Calculated properties

Within r²SCAN+rVV10, Cu substituting for Cd (site 1 of 3) in MgCd3Hg3S7 (P1) (1 in 6) (remark: doubtful: the moment doesn't fit the electron count, so bands are partly filled on this k-mesh) is found to have a calculated widest gap near the Fermi level of 0.626 eV and a calculated gap between filled and empty levels of 0.000 eV.

Au substituting for Cu in Zr2CuS4 (I41/amd) (1 in 4) was studied in optPBE-vdW, where its density of states within about 0.4 eV of the Fermi level equals 0.403 states/eV per atom.

HfNi4P2(001) (P4_2/mnm) (7.1 Å film) was studied in r2SCAN, where its work function equals 4.6 eV.

GaIn2Sr4(10-11) (R-3m) (14.3 Å film) was studied in BEEF-vdW (remark: doubtful: it includes the strain energy of another functional's geometry), where its surface energy equals 0.6 J/m².

AgPd2W(110) (P4/mmm) (7.9 Å film) was studied in r2SCAN, where its work function equals 4.5 eV.

BiCO3 (R-3m) was studied in HSE06+D3, where its volume equals 14 Å³ per atom.

Within r²SCAN+rVV10, CrGe2LiO6(001) (C2/c) (5.1 Å film) is found to have an ionization potential of 6.2 eV.

Within MACE-MPA-0 (machine-learned potential), phosphorus incorporated on the arsenic sublattice (3-fold site) in As3AuCa2Zn2 (P6_3/mmc) (1 in 18) is found to have a substitution energy of -0.1 eV.

Within optB86b-vdW, a (0001) film of Fe2Al (about 10 Å thick ({111} on the underlying cubic axes), with Co for the outermost Fe) is found to have a net moment of 1.2 μB per atom.

Iodine incorporated on the bromine sublattice (next to 2 Th) in a sheet of Br6SrTh (1 in 24) was studied in N12 (remark: doubtful: it includes the strain energy of another functional's geometry), where its substitution energy equals 0.6 eV.

Copper incorporated on the zinc sublattice in stannite Ag2SnTe4Zn (1 in 4) was studied in HSE06 (remark: doubtful: it includes the strain energy of another functional's geometry), where its substitution energy equals 1.1 eV.

Within r2SCAN, Ru3Co3Ni2Al4 (P2/m) is found to have a density of states within about 0.4 eV of the Fermi level of 0.794 states/eV per atom, a spin polarisation near the Fermi level of -13.83 % and a largest spin moment on one atom of 1.321 μB.

Hf2Mo3Si4(010) (P2_1/c) (10.0 Å film) was studied in r²SCAN+SOC (remark: doubtful: it includes the strain energy of another functional's geometry), where its surface energy equals 2.4 J/m².

Tin incorporated on the gallium sublattice in Be2CuGaS4 (I-42m) (1 in 4) was studied in PBEsol, where its substitution energy equals 2.2 eV.

Gallium incorporated on the germanium sublattice (next to 2 Ge and 6 Sc) in ScGe2 (scandium digermanide) (Cmcm) (1 in 36) was studied in r2SCAN, where its lattice constant a equals 3.868 Å, its lattice constant b equals 15.05 Å, its lattice constant c equals 3.792 Å, its mean distance from the doped site to its 8 nearest neighbours equals 2.840 Å and its change in volume per atom equals 0.103 %.

Cd2HgTe3 (Cmc2_1) was studied in PBEsol, where its calculated smallest direct gap equals 0.198 eV.